Ba3MnTi2O9 (space group P-3m1) was studied in r2SCAN+U shifted to the HSE06 gap, where its n$_∞$ equals 2.38, its high-frequency dielectric constant ε$_∞$ equals 5.67, its real refractive index (589 nm) equals 2.53, its long-wavelength birefringence equals 0.002, its Δn at 589 nm equals 0.004 and its Abbe number equals 11. rhombohedral Ce$_2$ON (space group R-3m, rhombohedral) was studied in HSE06, where its theoretical energy gap equals 0.0 eV. Within r2SCAN, tetragonal Ca$_5$Ag$_2$Ga (space group I4/mcm, tetragonal) is found to have a density of electronic states at ε$_F$ of 0.61 per eV per atom. tetragonal Hf$_2$Pt$_9$Ge (space group P4/mmm, tetragonal) was studied in r2SCAN, where its real permittivity ε′ at 633 nm equals 17 and its ε$_2$ at 633 nm equals 34.